Calculated properties

r²SCAN+rVV10 gives the Pbcn-ZrO2 (010) surface (with water at a chemical potential of -1.0 eV from a free molecule's energy at 0 K, lowest termination found) (remark: not checked against measurements; the Pbcn crystal isn't quite a minimum) a water coverage of 7.7 H2O per nm².